First-principles data

formula  case  functional  net IAO charge on the outer-sphere waters [e]
monoanion [Ta(C3H4O3)(OH)4]⁻ in water solution  octahedral, singlet, ligand bound by 1 alcohol O and 1 carboxyl O; ligand, in any protonation state: L-lactate  ωB97M-V/SMD//B3LYP-D4 with 12 explicit outer waters  -0.32
aqueous species GaBr2(H2O)4⁺  octahedral, S = 0  ωB97M-V/SMD//B3LYP-D4 with 12 explicit outer waters  0.56